First-principles data

Compound	Space group	Case	Functional	Remark	Result
InGaAlP<sub>3</sub>	P3m1, no. 156	+3.6% shear strain between [1-100] and [0001]	PW91	-	harmonic mean of the directional hole effective masses 0.251 m_0
Sn<sub>2</sub>ZrTiO<sub>6</sub>	Pmm2, no. 25	+3% uniaxial strain along [001]	optB88-vdW	doubtful	harmonic mean of the directional hole effective masses 0.583 m_0
Cs4PbCl6	R-3c	-0.8% biaxial strain in the (11-20) plane	GGA-PBE	doubtful	harmonic mean of the directional hole effective masses 4.891 m_0
HfSi<sub>5</sub>N<sub>8</sub>	Pm, no. 6	-	GFN1-xTB (tight binding)	-	harmonic mean of the directional hole effective masses 2.495 m_0; shear modulus (VRH average) 54.58 GPa; modulus of elasticity (Hill average) 147.3 GPa; Poisson's ratio (Voigt–Reuss–Hill average) 0.349; speed of sound (longitudinal, polycrystalline) 7.450 km/s
Ag<sub>2</sub>SeBr<sub>6</sub>	Fm-3m, no. 225	-	GGA-PBE	doubtful	harmonic mean of the directional hole effective masses 1.065 m_0
CsRbPdIBr5	Imm2	-	r2SCAN meta-GGA	doubtful	harmonic mean of the directional hole effective masses 0.975 m_0
Mg<sub>4</sub>As<sub>2</sub>O<sub>9</sub>	P-3c1, no. 165	-3.6% biaxial strain in the (0001) plane, other dimensions held	GGA-PBE	doubtful	harmonic mean of the directional hole effective masses 1.850 m_0
Al2PAs	P3m1	+1% uniaxial strain along [0001]	RPBE	-	harmonic mean of the directional hole effective masses 0.344 m_0; E(ε) − E(0) 0.927 meV atom⁻¹; uniaxial stress σ (positive in tension) 1.321 GPa
GaAl<sub>3</sub>AsSb<sub>3</sub>	Cm, no. 8	+2% biaxial strain in the (100) plane, other dimensions held	PBE+D3(BJ)	doubtful: the gap is so narrow that the bands may be inverted	harmonic mean of the directional hole effective masses 0.095 m_0
InGa<sub>3</sub>B<sub>4</sub>O<sub>12</sub>	R32, no. 155	-	GGA-PBEsol	doubtful	harmonic mean of the directional hole effective masses 3.323 m_0
Ga<sub>2</sub>Al<sub>3</sub>P<sub>3</sub>As<sub>2</sub>	Cm, no. 8	-4.5% biaxial strain in the (100) plane, other dimensions held	GGA-PBE	-	harmonic mean of the directional hole effective masses 0.267 m_0; E(ε) − E(0) 56.41 meV atom⁻¹; half-trace of the in-plane stress tensor (compression negative) -9.958 GPa
HgZn<sub>3</sub>S<sub>2</sub>Se<sub>2</sub>	Amm2, no. 38	-	GLLB-SC	-	harmonic mean of the directional hole effective masses 0.279 m_0
Ga3P2As	P3m1	-	LDA+SOC	-	harmonic mean of the directional hole effective masses 0.151 m_0
SiS2	P6222	-	GLLB-SC	-	harmonic mean of the directional hole effective masses 1.070 m_0
spinel CoRh<sub>2</sub>O<sub>4</sub>	-	+1% biaxial strain in the (001) plane	r2SCAN meta-GGA	doubtful	harmonic mean of the directional hole effective masses 1.296 m_0
Bi<sub>2</sub>InGaO<sub>6</sub>	P-6m2, no. 187	-	GGA-PBEsol	-	harmonic mean of the directional hole effective masses 1.317 m_0